DFT results

[DFT-r2SCAN] YPd7As2 [I4/mmm] (remark: metallic, and in good metals electrons carry most of the heat): ratio of bulk modulus to shear modulus = 3.69, longitudinal acoustic velocity = 4.50 km s⁻¹, S-wave velocity VS = 2.01 km s⁻¹, Debye sound velocity vD = 2.27 km s⁻¹, ΘD = 263 K, minimal lattice thermal conductivity (k_min) = 0.72 W/m·K
[DFT-r2SCAN] Mn3Ir4Al [Pmmm]: slope of ln(magnetic moment) vs. ln(volume) = 0.37, K = 234 GPa
[r²SCAN+U] CuMg14FeO16 [Pmmm]: dNN(Fe–O) = 2.02 Å, dNN(Mg–O) = 2.07 Å, dNN(Cu–O) = 2.10 Å
[r²SCAN+U] Na2Cu2Si4O11·2H2O [P-1]: energy above the convex hull = 9 meV per atom, calculated density = 3.06 g cm⁻³